## KTl3V2Cl9 in No. 12
HSE results
sizes of the largest moments within atomic spheres (V): 2.08 μB

## graphite (C) in P63/mmc
r2SCAN+rVV10 results
wavelength (dip in reflectance): 460 nm
reflectance (dip in reflectance): 24 %